Computed values

| compound | symmetry | functional | result |
|---|---|---|---|
| tetragonal ScZrP₂ | #123 | r2SCAN | minimum Sc–P interatomic distance 2.64 Å; minimum Zr–P interatomic distance 2.64 Å |
| trigonal KNaUBr₆ | #163 | r2SCAN+U | minimum U–Br interatomic distance 2.80 Å; minimum Na–Br interatomic distance 2.97 Å; minimum K–Br interatomic distance 3.30 Å |
| SrCuMnSe3 | Cmcm | r2SCAN | minimum Cu–Se interatomic distance 2.41 Å; minimum Mn–Se interatomic distance 2.64 Å; minimum Sr–Se interatomic distance 3.15 Å |
| tetragonal SrCuAuSi₂ | #119 | r2SCAN | dNN(Si–Si) 2.40 Å; minimum Au–Si interatomic distance 2.52 Å; minimum Cu–Si interatomic distance 2.52 Å; minimum Sr–Si interatomic distance 3.26 Å |